Simulation summary

At the DFT (r2SCAN) level, a Hg-on-Al substitution (Hg(Al)) in Zr3AlC2 MAX phase [#194] (on 1 of 6 sublattice sites) shows a unit-cell edge length a of 3.340 Å, a c-axis length of 19.98 Å, a ⟨d⟩ from the doped site to its 12 NNs of 3.218 Å and a per-atom volume change ΔV/V0 of 0.526 %.
At the DFT (r2SCAN) level, cadmium monoxide (CdO) [#160] shows a unit-cell edge length a of 3.619 Å and a c-axis length of 25.87 Å.
At the DFT (r2SCAN) level, Cd substituting for Zn (next to 3 Pt and 5 Zn) in Ca3Pt4Zn7 [P-1] (1 in 14) shows a unit-cell edge length a of 4.305 Å, a b of 8.129 Å, a c-axis length of 8.338 Å, a ⟨d⟩ from the doped site to its 8 NNs of 2.825 Å and a per-atom volume change ΔV/V0 of 1.372 %.
According to r2SCAN+D3(BJ), a Cl-on-I substitution (Cl(I)) in NbSe2IBr [#2] (on 1 of 6 sublattice sites) has a unit-cell edge length a of 6.774 Å, a b of 6.866 Å, a c-axis length of 7.678 Å, a ⟨d⟩ from the doped site to its 2 NNs of 2.659 Å and a per-atom volume change ΔV/V0 of -1.421 %.